| Compound | Symmetry | Case | Functional | Remark | Result |
|---|---|---|---|---|---|
| amorphous In-Ga-O with In:Ga = 1:2 | - | Ga atom (bonded to 4 O; 3.62 Å from the defect) at interstitial H (charge +1; as a hydroxyl; nearest metals Ga at 2.4 Å, Ga at 2.5 Å, In at 3.0 Å, Ga at 3.2 Å and Ga at 3.3 Å) | HSE06 on r2SCAN geometries | such values missed their lab check; a learned potential made the glass; includes a lasting rearrangement of the glass | ⁷¹Ga quadrupole coupling C_Q (eQV_zz/h) 16.6 MHz |
| gaseous Ga(acac)3 | - | name: tris(acetylacetonato)gallium | binary-encounter-Bethe (BEB) theory on Hartree-Fock orbitals with an ωB97M-V threshold | this method missed its lab check | maximum total electron-impact ionization cross section 44.5 Å² |
| amorphous multicomponent oxide with In, Ga and Zn cations in a mole ratio of 2:3:1 | - | In atom (bonded to 6 O; 3.87 Å from the defect) (the lower in shift of 2 such) at an O vacancy with one H 5.5 Å away (charge +1; as H on metal; the missing O was bonded to 1 In and 2 Ga; the metals nearest to the vacant site are Ga at 1.8 Å, Ga at 2.1 Å, In at 2.3 Å, Ga at 2.8 Å and Ga at 3.3 Å) | r²SCAN | not checked against measurements; a learned potential made the glass; without the cell's charged background, about 0.2 eV higher per unit of positive charge; with the core hole its sign may differ | In 1s XPS binding energy shift (initial-state approximation) referenced to the mean of all In sites in the defect-free film -0.15 eV; change in the atom's initial-state In 1s binding energy on introducing the defect 0.37 eV |
| rock-salt MgO with 1 Ge for Mg and 1 Mg vacancy in 16 formula units | - | lowest arrangement found, stress-free, space group I4/mmm, pseudocubic axes a ≤ b ≤ c, single domain at 0 K and fixed strain | DFT-LDA | the same calculation in r2SCAN+rVV10 missed its lab check; r2SCAN+rVV10 misses the rise in permittivity seen in real (Be,Mg)O films | mean zero-frequency dielectric permittivity ε(0) 10.2; total (electronic + ionic) dielectric constant along a 10.7; static relative permittivity along the b axis 10.7; ε_c(0) 9.12 |
| alpha-aluminium oxide | - | fluorine–fluorine defect pair (FO–FO), charge -1, spin 1/2, about C1 symmetry, nucleus: Al with 1 F at 1.89 Å and 2 O at 1.89 to 1.93 Å, with the most spin | PBEsol on HSE06 geometries | this charge is never the stable one | aluminum-27 nuclear quadrupole coupling eQV_zz/h 12.8 MHz; Voronoi atomic spin population ρ 0.229 electrons |
| rhodium aluminide (RhAl) | Pm3̄m | interstitial helium (Heᵢ), a further low-energy defect structure, 1 Al adjacent to the He atom, which lies 1.05 Å from the closest ideal Al site | RPBE on rescaled r2SCAN geometries | not checked against measurements | E − E_ref (no ZPE, ref. = most stable site in r2SCAN, with He adjacent to 1 Al + 1 Rh) 0.03 eV |
| a-SiO₂ with a surface fluorine concentration of 4.1 at./nm² | - | etch step (*O)2SiF2 + CF2(g) → (*O)SiF2-CF2-*O (CF2 inserting into the Si-O back bond; once the site has reacted with 1 HF), initial bond lengths of one Si at the site: Si–F 1.56, 1.57 Å and Si–O 1.60, 1.60 Å, 1.60 Å bond cleaved, 1.45 nm² cell | transition-state theory on r2SCAN+rVV10 | this method missed its lab check on barriers; one patch of a glass that a learned potential made; one site of one small amorphous model; the surface is metastable, as it has a lower form | log10(r/s⁻¹) for barrier crossing per vacant site from the gas at 1 Torr and 25 °C -4.4; log10(r/s⁻¹) for barrier crossing per vacant site from the gas at 1 Torr and 250 °C -2.1; log10(r/s⁻¹) for barrier crossing per vacant site from the gas at 1 Torr and 600 °C -0.8; decadic logarithm of the barrier-crossing rate constant in s⁻¹ from the adsorbed state at 25 °C 1.7; decadic logarithm of the barrier-crossing rate constant in s⁻¹ from the adsorbed state at 250 °C 5.5; decadic logarithm of the barrier-crossing rate constant in s⁻¹ from the adsorbed state at 600 °C 7.4 |
| erbium-doped tetragonal ZrO₂ (space group P42/nmc) with Er on 6.25% of its cation sites and compensating vacancies on 1.56% of its O sites | - | Zr₃₀Er₂O₆₃ SQS supercell, one configuration, matched to the polar phase's (111) plane at +2% biaxial strain, own lowest-energy orientation | DFT-LDA | the same calculation in r2SCAN+rVV10 missed its lab check; the tetragonal cell is distorted, and is tetragonal only on average | relative energy (polar Pca2_1 film = 0) -18.5 meV per formula unit |